* additional rhodium atom in the amorphous ZrSiO₄ matrix, charge +1, mean over cells: r²SCAN (remark: a learned potential made the glass) q_Bader(Rh) at the starting point of migration 0.53 e, total magnetic moment in the initial state of migration 0.0 μB, nearest-neighbor distance of Rh in the initial state of migration 2.04 angstrom, strain energy of the amorphous host at the initial state of the hop 1.69 eV